Within r²SCAN, Mo5RuV6 in Immm, #71 is found to have an ω_p of 6.42 eV, a root-mean-square Fermi velocity of 6.36 ×10⁵ m/s, a ρλ of 7.99 ×10⁻¹⁶ Ω m², a lowest plasma frequency ω_p of 6.07 eV, a maximum plasma frequency of 6.83 eV and a resistivity × MFP along the best axis of 7.25 ×10⁻¹⁶ Ω m².